DFT results

Task: estimate the transition-state theory on optB88-vdW//r²SCAN+rVV10 (no better than guessing on published processes) result for the initial uptake of tricarbonyl(trimethylenemethane)ruthenium after the inhibitor (dimethylamino)trimethylsilane (100 Pa; a full layer wherever it stays) on bare Pt(111) versus amorphous SiO2 with 4.1 OH per nm² (precursor at 10 Pa) (remark: r2SCAN+rVV10 missed its lab check on sticking probabilities; first steps on ideal surfaces, not a film's selectivity; one patch of a glass that a learned potential made; the limits are for a further step that takes 1 s or no time; the reference surface relaxed to a lower form; the slab has a lower form; this approach missed its lab check on selectivity; uptake on Pt(111) is rough; uptake on SiO2 is rough).
Answer: lower limit of log10 of the uptake rate on Pt(111) over that on SiO2 (150 °C) 19.4, lower limit of log10 of the uptake rate on Pt(111) over that on SiO2 (250 °C) 15.7, upper limit of log10 of the uptake rate on Pt(111) over that on SiO2 (150 °C) 23.9 and upper limit of log10 of the uptake rate on Pt(111) over that on SiO2 (250 °C) 20.3